Computed values

According to RPBE//rev-vdW-DF2, the reaction SiH2I2* → SiH2I* + I* on Ru/Si-terminated CsCl-type RuSi(110) precovered with 14.4 Si per nm² (in-plane cell area 0.97 nm²) has an energy of the transition state relative to the gas-phase reactant of 1.10 eV.

According to RPBE//rev-vdW-DF2, the reaction Rh(hfac)(CO)2* → Rh(CO)2* + hfac* on Rh(111) precovered with 5.7 CO per nm² (1.57 nm² cell, hfac: hexafluoroacetylacetonate) (remark: the barrier may be too high, as the path starts above the reactants' lowest state) has an energy of the transition state relative to the gas-phase reactant of 2.53 eV and an energy of the transition state less that on the clean surface, both relative to the gas of 2.06 eV.

At the rev-vdW-DF2 level, NH3(a) → NH2(a) + H(a) on Si-terminated TaSi2(10-12) predosed to a coverage of 7.9 N atoms/nm² (in-plane cell area 1.53 nm²) (remark: this method missed its lab check on clean surfaces' barriers; the barrier may be too high, as the path starts above the reactants' lowest state; the surface itself rearranges; the layer rearranges into a higher form than its reference, and a lower one may exist; the search may have missed a lower arrangement of the layer; may include a further rebuilding of the surface; any barrier to entering the layer is left out) shows an energy of the transition state relative to the gas-phase reactant of -0.17 eV.

According to rev-vdW-DF2, the reaction Ru(C6H6)(chd)* → Ru(cyclo[CCHCHCHCHCH])(chd)* + H* on Al-terminated RuAl(100) precovered with 1.2 chd per nm² (1.61 nm² cell, chd: 1,3-cyclohexadiene) (remark: this method missed its lab check on clean surfaces' barriers; the barrier may be too low, as DFT didn't follow the whole path; any barrier to entering the layer is left out) has an energy of the transition state relative to the gas-phase reactant of -0.09 eV.